According to r²SCAN, an O atom (bonded to 1 In, 1 Ga and 1 Zn; 3.28 Å from the defect) at an O vacancy holding two H (charge 0; as two H on metals; the missing O was bonded to 3 Zn; nearest metals Zn at 1.6 Å, Zn at 2.1 Å, Zn at 2.3 Å, Zn at 3.1 Å and In at 3.7 Å) in amorphous InGaZnO4 (cooled at 270 K/ps) (remark: not checked against measurements; a learned potential made the glass; with the core hole its sign may differ) has an initial-state ΔBE(O 1s) vs. the O mean in the defect-free film of 0.20 eV and a change in the atom's initial-state O 1s binding energy on introducing the defect of -0.06 eV.